crystal & system & theory & remark & result \\
\hline
layer-ordered wurtzite AlN with Y on 25% of cation sites, all in every second (0001) cation layer & stress-free, Al36Y12N48 cell & GGA-PBEsol & not checked against measurements & a lattice parameter 3.285 Å; c-axis lattice constant 5.178 Å \\
polar orthorhombic (Pca21) ZrO2 with N on 3.12% of the anion sites and compensating vacancies on 1.56% of the O sites & (111) film at 0% biaxial strain, Zr32O61N2 cell & GGA-PBEsol & not checked against measurements & a lattice parameter 5.251 Å; lattice constant b 5.062 Å; c-axis lattice constant 5.084 Å \\
layered hexagonal (held flat) ZnO with Mg on 66.7% of the cation sites & clamped to the wurtzite phase's (0001) plane at +1% biaxial strain, one quasi-random Mg32Zn16O48 cell & r²SCAN & not checked against measurements & a lattice parameter 3.296 Å; c-axis lattice constant 4.463 Å \\
B-substituted Al$_{0.75}$Sc$_{0.25}$N in the layered hexagonal phase, kept flat, with B at 12.5% cation-site occupancy & stress-free, one quasi-random Al30Sc12B6N48 cell & GGA-PBEsol & not checked against measurements & a lattice parameter 3.307 Å; c-axis lattice constant 4.385 Å \\